Simulation summary

formula & symmetry & case & theory & remark & result \\
\hline
MgO & Fm-3m & Be on Mg's site, neutral, Be relaxed off the site, 1e20 defects/cm³ & PBEsol (partly with r2SCAN force constants) + T-matrix and Boltzmann transport & the same calculation in r2SCAN missed its lab check & mean defect scattering rate of 2 THz phonons 0.72 ns⁻¹; mean defect scattering rate of 3 THz phonons 3.9 ns⁻¹; mean defect scattering rate of 4 THz phonons 14 ns⁻¹; mean defect scattering rate of 6 THz phonons 120 ns⁻¹; mean defect scattering rate of 8 THz phonons 90 ns⁻¹; mean defect scattering rate of 12 THz phonons 120 ns⁻¹ \\
hexagonal GaN & - & silver incorporated on the gallium sublattice (AgGa), charge -2, defect conc. 1E20 cm-3, w/o free-carrier scattering & HSE06 (partly with r2SCAN force constants) + T-matrix and Boltzmann transport & the same calculation in r2SCAN missed its lab check on dopants that give free carriers; the defect's scattering is probably a little low & mean defect scattering rate of 1 THz phonons 0.15 ns⁻¹; mean defect scattering rate of 1.5 THz phonons 1.3 ns⁻¹; mean defect scattering rate of 2 THz phonons 31 ns⁻¹; mean defect scattering rate of 3 THz phonons 59 ns⁻¹; mean defect scattering rate of 4 THz phonons 55 ns⁻¹; mean defect scattering rate of 6 THz phonons 77 ns⁻¹ \\
4H-SiC & - & lead incorporated on the silicon sublattice (PbSi), 4H phase, 1×10²⁰ cm⁻³ neutral defects on Si h sites & r2SCAN + T-matrix and Boltzmann transport & this method missed its lab check & mean defect scattering rate of 2 THz phonons 7.0 ns⁻¹; mean defect scattering rate of 3 THz phonons 300 ns⁻¹; mean defect scattering rate of 4 THz phonons 380 ns⁻¹; mean defect scattering rate of 6 THz phonons 70 ns⁻¹; mean defect scattering rate of 8 THz phonons 60 ns⁻¹; mean defect scattering rate of 12 THz phonons 73 ns⁻¹ \\
zinc blende GaP & F-43m, cubic & magnesium interstitial defect (Mg_{i}), charge +2, defect conc. 1E20 cm-3, w/o free-carrier scattering & PBEsol (partly with r2SCAN force constants) + T-matrix and Boltzmann transport & the same calculation in r2SCAN missed its lab check on dopants that give free carriers; the defect's scattering is probably a little low & mean defect scattering rate of 0.5 THz phonons 0.0047 ns⁻¹; mean defect scattering rate of 1 THz phonons 0.10 ns⁻¹; mean defect scattering rate of 1.5 THz phonons 0.95 ns⁻¹; mean defect scattering rate of 2 THz phonons 7.6 ns⁻¹; mean defect scattering rate of 3 THz phonons 73 ns⁻¹ \\
zinc blende GeSi & F-43m, cubic & tantalum incorporated on the germanium sublattice (TaGe), modeled as ordered, net defect charge -1 e, 2S = 2, defects at 1 × 10²⁶ m⁻³, scattering by free carriers omitted & PBEsol (partly with r2SCAN force constants) + T-matrix and Boltzmann transport & the same calculation in r2SCAN missed its lab check on dopants that give free carriers; leaves out scattering by the defect's spin or reorientation; from a small supercell, whose images affect the defect strongly; the real, disordered material conducts heat much less well & mean defect scattering rate of 0.5 THz phonons 0.085 ns⁻¹; mean defect scattering rate of 1 THz phonons 1.8 ns⁻¹; mean defect scattering rate of 1.5 THz phonons 23 ns⁻¹; mean defect scattering rate of 2 THz phonons 220 ns⁻¹; mean defect scattering rate of 3 THz phonons 93 ns⁻¹; mean defect scattering rate of 4 THz phonons 76 ns⁻¹ \\
β-Ga2O3 & C2/m & Ca on Ga's site, octahedral Ga site, charge -1, no free-carrier scattering, 1e20 defects/cm³ & HSE06 (partly with r2SCAN force constants) + T-matrix and Boltzmann transport & the same calculation in r2SCAN missed its lab check on dopants that give free carriers; the defect's scattering is probably a little low; the longest shear waves are probably too slow & mean defect scattering rate of 1 THz phonons 0.21 ns⁻¹ \\
zinc blende GaAs & F-43m, cubic & silver incorporated on the gallium sublattice (AgGa), charge -2, defect conc. 1E20 cm-3, w/o free-carrier scattering & r2SCAN + T-matrix and Boltzmann transport & this method missed its lab check on dopants that give free carriers; the defect's scattering is probably a little low & mean defect scattering rate of 0.5 THz phonons 0.035 ns⁻¹; mean defect scattering rate of 1 THz phonons 1.1 ns⁻¹; mean defect scattering rate of 1.5 THz phonons 100 ns⁻¹; mean defect scattering rate of 2 THz phonons 62 ns⁻¹; mean defect scattering rate of 3 THz phonons 60 ns⁻¹; mean defect scattering rate of 4 THz phonons 5.3 ns⁻¹ \\
α-Al2O3 & R-3c, rhombohedral & gallium incorporated on the aluminum sublattice (GaAl), 1×10²⁰ cm⁻³ defects in the -2 charge state, Ga displaced from the lattice site on relaxation, without phonon–carrier scattering & PBEsol (partly with r2SCAN force constants) + T-matrix and Boltzmann transport & the same calculation in r2SCAN missed its lab check on dopants that give free carriers; the defect's scattering is probably a little low & mean defect scattering rate of 2 THz phonons 2.2 ns⁻¹; mean defect scattering rate of 3 THz phonons 170 ns⁻¹; mean defect scattering rate of 4 THz phonons 150 ns⁻¹; mean defect scattering rate of 6 THz phonons 160 ns⁻¹; mean defect scattering rate of 8 THz phonons 190 ns⁻¹; mean defect scattering rate of 12 THz phonons 240 ns⁻¹ \\
wurtzite AlN & - & ruthenium incorporated on the aluminum sublattice (RuAl), charge +1, defect conc. 1E20 cm-3, w/o free-carrier scattering & r2SCAN + T-matrix and Boltzmann transport & this method missed its lab check on dopants that give free carriers; the defect's scattering is probably a little low & mean defect scattering rate of 2 THz phonons 4.4 ns⁻¹; mean defect scattering rate of 3 THz phonons 200 ns⁻¹; mean defect scattering rate of 4 THz phonons 190 ns⁻¹; mean defect scattering rate of 6 THz phonons 91 ns⁻¹; mean defect scattering rate of 8 THz phonons 84 ns⁻¹; mean defect scattering rate of 12 THz phonons 88 ns⁻¹ \\
cubic In2O3 & - & sulfur incorporated on the oxygen sublattice (SO), neutral point defects, number density 1·10²⁰ cm⁻³ & HSE06 (partly with r2SCAN force constants) + T-matrix and Boltzmann transport & the same calculation in r2SCAN missed its lab check & mean defect scattering rate of 0.5 THz phonons 0.021 ns⁻¹; mean defect scattering rate of 1 THz phonons 0.33 ns⁻¹; mean defect scattering rate of 1.5 THz phonons 1.9 ns⁻¹; mean defect scattering rate of 2 THz phonons 9.1 ns⁻¹; mean defect scattering rate of 3 THz phonons 55 ns⁻¹; mean defect scattering rate of 4 THz phonons 58 ns⁻¹ \\
wurtzite ZnO & - & scandium incorporated on the zinc sublattice (ScZn), charge +1, defect conc. 1E20 cm-3, w/o free-carrier scattering & PBEsol (partly with r2SCAN force constants) + T-matrix and Boltzmann transport & the same calculation in r2SCAN missed its lab check on dopants that give free carriers; the defect's scattering is probably a little low & mean defect scattering rate of 1.5 THz phonons 1.3 ns⁻¹; mean defect scattering rate of 2 THz phonons 4.1 ns⁻¹; mean defect scattering rate of 3 THz phonons 16 ns⁻¹; mean defect scattering rate of 4 THz phonons 17 ns⁻¹ \\
zinc blende BP & - & chromium incorporated on the boron sublattice (CrB), defect conc. 1E20/cm3, q = +1, 2 unpaired e⁻, excl. free-carrier scattering & PBEsol (partly with r2SCAN force constants) + T-matrix and Boltzmann transport & the same calculation in r2SCAN missed its lab check on dopants that give free carriers; leaves out scattering by the defect's spin or reorientation; from a small supercell, whose images affect the defect strongly & mean defect scattering rate of 1.5 THz phonons 0.28 ns⁻¹; mean defect scattering rate of 2 THz phonons 1.1 ns⁻¹; mean defect scattering rate of 3 THz phonons 20 ns⁻¹; mean defect scattering rate of 4 THz phonons 360 ns⁻¹; mean defect scattering rate of 6 THz phonons 130 ns⁻¹; mean defect scattering rate of 8 THz phonons 150 ns⁻¹ \\
rhombohedral ZnInGaO4 & R3m, rhombohedral & magnesium interstitial defect (Mg_{i}), modeled as ordered, q = +2 defects at 1E20/cm³, no phonon scattering by electrons or holes & HSE06 (partly with r2SCAN force constants) + T-matrix and Boltzmann transport & the same calculation in r2SCAN missed its lab check on dopants that give free carriers; the defect's scattering is probably a little low; the real, disordered material conducts heat much less well & mean defect scattering rate of 0.5 THz phonons 0.021 ns⁻¹; mean defect scattering rate of 1 THz phonons 0.32 ns⁻¹; mean defect scattering rate of 1.5 THz phonons 1.9 ns⁻¹; mean defect scattering rate of 2 THz phonons 7.8 ns⁻¹; mean defect scattering rate of 3 THz phonons 99 ns⁻¹; mean defect scattering rate of 4 THz phonons 140 ns⁻¹ \\
ZB InP & - & carbon incorporated on the phosphorus sublattice (CP), charge -1, defect conc. 1E20 cm-3, w/o free-carrier scattering & HSE06 (partly with r2SCAN force constants) + T-matrix and Boltzmann transport & the same calculation in r2SCAN missed its lab check on dopants that give free carriers; the defect's scattering is probably a little low & mean defect scattering rate of 0.5 THz phonons 0.0046 ns⁻¹; mean defect scattering rate of 1 THz phonons 0.15 ns⁻¹; mean defect scattering rate of 1.5 THz phonons 2.8 ns⁻¹; mean defect scattering rate of 2 THz phonons 20 ns⁻¹; mean defect scattering rate of 3 THz phonons 87 ns⁻¹ \\
diamond-cubic Ge & Fd-3m, cubic & platinum at a substitutional site (PtGe), neutral point defects, number density 1·10²⁰ cm⁻³ & PBEsol (partly with r2SCAN force constants) + T-matrix and Boltzmann transport & the same calculation in r2SCAN missed its lab check; rough, as its electronic state depends on the k-points; the host's gap nearly or wholly closes in this functional; rough, as an atom is too loosely held to be harmonic; the force constants are rough & mean defect scattering rate of 0.5 THz phonons 71 ns⁻¹; mean defect scattering rate of 1 THz phonons 33 ns⁻¹; mean defect scattering rate of 1.5 THz phonons 64 ns⁻¹; mean defect scattering rate of 2 THz phonons 80 ns⁻¹; mean defect scattering rate of 3 THz phonons 72 ns⁻¹; mean defect scattering rate of 4 THz phonons 34 ns⁻¹ \\
zinc blende InAs & F-43m, cubic & zirconium incorporated on the indium sublattice (ZrIn), charge +1, defect conc. 1E20 cm-3, w/o free-carrier scattering & HSE06 (partly with r2SCAN force constants) + T-matrix and Boltzmann transport & the same calculation in r2SCAN missed its lab check on dopants that give free carriers; the defect's scattering is probably a little low & mean defect scattering rate of 0.5 THz phonons 0.14 ns⁻¹; mean defect scattering rate of 1 THz phonons 4.1 ns⁻¹; mean defect scattering rate of 1.5 THz phonons 34 ns⁻¹; mean defect scattering rate of 2 THz phonons 46 ns⁻¹ \\
cubic C & Fd-3m, cubic & lithium at a substitutional site (LiC), net charge +1, 2 unpaired e⁻, Li relaxes away from the ideal site, 1E20 defects/cc, no scattering by free electrons or holes & HSE06 (partly with r2SCAN force constants) + T-matrix and Boltzmann transport & the same calculation in r2SCAN missed its lab check on dopants that give free carriers; leaves out scattering by the defect's spin or reorientation; from a small supercell, whose images affect the defect strongly; rough, as a distortion around the defect is nearly unstable & mean defect scattering rate of 4 THz phonons 0.62 ns⁻¹; mean defect scattering rate of 6 THz phonons 11 ns⁻¹; mean defect scattering rate of 8 THz phonons 16 ns⁻¹; mean defect scattering rate of 12 THz phonons 250 ns⁻¹; mean defect scattering rate of 16 THz phonons 160 ns⁻¹; mean defect scattering rate of 24 THz phonons 110 ns⁻¹ \\
beta-Si3N4 & P6_3/m, hexagonal & arsenic incorporated on the silicon sublattice (AsSi), charge +1, defect conc. 1E20 cm-3, w/o free-carrier scattering & HSE06 (partly with r2SCAN force constants) + T-matrix and Boltzmann transport & the same calculation in r2SCAN missed its lab check on dopants that give free carriers; the defect's scattering is probably a little low; this method makes the pure crystal's conductivity far too high & mean defect scattering rate of 2 THz phonons 0.44 ns⁻¹; mean defect scattering rate of 3 THz phonons 4.0 ns⁻¹; mean defect scattering rate of 4 THz phonons 12 ns⁻¹; mean defect scattering rate of 6 THz phonons 100 ns⁻¹; mean defect scattering rate of 8 THz phonons 85 ns⁻¹; mean defect scattering rate of 12 THz phonons 78 ns⁻¹ \\
diamond cubic Si & Fd-3m & Gd on Si's site, charge +1, Gd relaxed off the site, no free-carrier scattering, 1e20 defects/cm³ & HSE06 (partly with r2SCAN force constants) + T-matrix and Boltzmann transport & the same calculation in r2SCAN missed its lab check on dopants that give free carriers; from a small supercell, whose images affect the defect strongly & mean defect scattering rate of 1 THz phonons 2.0 ns⁻¹; mean defect scattering rate of 1.5 THz phonons 190 ns⁻¹; mean defect scattering rate of 2 THz phonons 190 ns⁻¹; mean defect scattering rate of 3 THz phonons 83 ns⁻¹; mean defect scattering rate of 4 THz phonons 190 ns⁻¹; mean defect scattering rate of 6 THz phonons 170 ns⁻¹ \\
zinc blende BN & - & arsenic incorporated on the boron sublattice (AsB), neutral point defects, number density 1·10²⁰ cm⁻³ & r2SCAN + T-matrix and Boltzmann transport & this method missed its lab check & mean defect scattering rate of 3 THz phonons 1.3 ns⁻¹; mean defect scattering rate of 4 THz phonons 5.7 ns⁻¹; mean defect scattering rate of 6 THz phonons 200 ns⁻¹; mean defect scattering rate of 8 THz phonons 350 ns⁻¹; mean defect scattering rate of 12 THz phonons 250 ns⁻¹; mean defect scattering rate of 16 THz phonons 170 ns⁻¹ \\
zinc blende GaSb & - & boron incorporated on the antimony sublattice (BSb), charge -2, defect conc. 1E20 cm-3, w/o free-carrier scattering & PBEsol (partly with r2SCAN force constants) + T-matrix and Boltzmann transport & the same calculation in r2SCAN missed its lab check on dopants that give free carriers; the defect's scattering is probably a little low; the host's gap nearly or wholly closes in this functional & mean defect scattering rate of 0.5 THz phonons 0.076 ns⁻¹; mean defect scattering rate of 1 THz phonons 1.7 ns⁻¹; mean defect scattering rate of 1.5 THz phonons 29 ns⁻¹; mean defect scattering rate of 2 THz phonons 67 ns⁻¹; mean defect scattering rate of 3 THz phonons 43 ns⁻¹ \\
α-BeO & - & antimony incorporated on the beryllium sublattice (SbBe), charge +1, defect conc. 1E20 cm-3, w/o free-carrier scattering & r2SCAN + T-matrix and Boltzmann transport & this method missed its lab check on dopants that give free carriers; the defect's scattering is probably a little low & mean defect scattering rate of 3 THz phonons 340 ns⁻¹; mean defect scattering rate of 4 THz phonons 73 ns⁻¹; mean defect scattering rate of 6 THz phonons 75 ns⁻¹; mean defect scattering rate of 8 THz phonons 120 ns⁻¹; mean defect scattering rate of 12 THz phonons 170 ns⁻¹; mean defect scattering rate of 16 THz phonons 200 ns⁻¹ \\